First-principles data

Crystal, Symmetry, Theory, Result
CaGa4Pd, Cmcm, r²SCAN, absolute value of eQV_zz/h at the palladium nucleus 35.9 MHz; highest Pd NQR frequency 9.93 MHz
Ba2LaInSe4, P2/m, r2SCAN+rVV10, absolute value of eQV_zz/h at the indium nucleus 15.1 MHz; highest In NQR frequency 2.41 MHz
CaHAsO4, P2/c, r²SCAN, absolute value of eQV_zz/h at the hydrogen nucleus 0.028 MHz; highest H NQR frequency 0.028 MHz; electric field gradient Vzz at As -8.80 ×10²¹ V/m²; EFG asymmetry (As) 0.44; absolute value of eQV_zz/h at the arsenic nucleus 66.2 MHz; highest As NQR frequency 34.2 MHz
RuIrPdPt, P4mm, r²SCAN, absolute value of eQV_zz/h at the palladium nucleus 41.7 MHz; highest Pd NQR frequency 12.5 MHz
FeMgMnO4, P4_122, r2SCAN+U, absolute value of eQV_zz/h at the manganese nucleus 32.6 MHz; highest Mn NQR frequency 9.34 MHz; electric field gradient Vzz at Fe 5.35 ×10²¹ V/m²; EFG asymmetry (Fe) 0.64
Cl12K3RbZn4, R32, r2SCAN+rVV10, absolute value of eQV_zz/h at the potassium nucleus 0.334 MHz; highest K NQR frequency 0.190 MHz
Ga3La2Zn6, P-62m, r²SCAN, absolute value of eQV_zz/h at the gallium nucleus 8.91 MHz; highest Ga NQR frequency 4.75 MHz
IrScZn2, Pmmn, r²SCAN, absolute value of eQV_zz/h at the zinc nucleus 8.86 MHz; highest Zn NQR frequency 2.47 MHz